DFT results

## LiCuNiF6 (P42nm)
r²SCAN+U results
N_v at 300 K: 3.3e+21 cm^-3
energy separation to the next valence band of the same spin: 0.00 eV
absolute VBM↑–VBM↓ separation: 0.02 eV